Ti3Si5C8 (space group P3m1) (+1% isotropic strain within the (11-20) plane) was studied in PBEsol, where its E_strained − E_unstrained equals 2.601 meV per atom and its direction-averaged in-plane stress σ_ip (positive for tension) equals 4.063 GPa. Within HISS, TiCu5 (space group F-43m) (+1% strain applied along the [110] axis) is found to have an average volume per atom of 12.8 Å^3/atom.